We ran r2SCAN+rVV10 with HSE06 band edges on the trigonal SnS2(0001)/cubic BeSe(111)A interface and found that its valence offset (film less substrate) is -1.74 eV and its conduction offset (film less substrate) is -2.79 eV.

We ran r2SCAN with HSE06 band edges on C49-TiSi2 in contact with BeTe(001) (remark: this method failed a lab check: a barrier's change between two contacts on one III–V crystal; this method failed a lab check: a barrier's change between two nitrides or other such compounds on Si or Ge) and found that its electron barrier is 1.53 eV and its hole barrier is 0.882 eV.

We ran derived from HSE06 and from an estimate of the branch point (r2SCAN) on monoclinic TlInO2(OH)2 (Pm) and found that its shifted height of the branch point above the conduction-band bottom is 1.000 eV.

As measured, Pt on Ga2O3 (β) has a Schottky barrier for electrons of 1.39 eV (single crystal, (100) face, 298 K, I-V thermionic emission). When monoclinic Ga2O3(100) covered by fcc Pt(100), lattice match 2 is calculated with r2SCAN+rVV10 with HSE06 band edges (remark: this method failed a lab check: a barrier's change between two metals on one substrate), the electron barrier is 0.949 eV and the hole barrier is 3.22 eV.

When the GaAsSb (Sb fraction 0.9375)/AlAs interface on In0.47Al0.53As(001) is calculated with HSE06 + SOC, the electron barrier from the first layer into the second is -0.281 eV, the hole barrier from the first layer into the second is 1.29 eV, the calculated first layer's gap is 0.666 eV and the calculated second layer's gap is 1.67 eV.

We ran r2SCAN+rVV10 on orthorhombic SrN6(001) on top of monoclinic Ga2O3(100) and found that its work of separation is 0.478 J/m², its shortest distance across is 2.37 Å and its interface dipole is 0.662 eV.

We ran r2SCAN+rVV10 with HSE06 band edges on the monoclinic Y2GeO5(20-1)/rhombohedral Y6WO12(10-11) interface and found that its valence offset (film less substrate) is -0.280 eV and its conduction offset (film less substrate) is 1.16 eV.

When Rh(111)/1L-BiOI is calculated with r2SCAN+rVV10, the unrelaxed work of separation is 0.833 J/m², the spacing is 2.53 Å, the work function of the contact is 5.22 eV and the change of vacuum level on adding the sheet is -0.808 eV.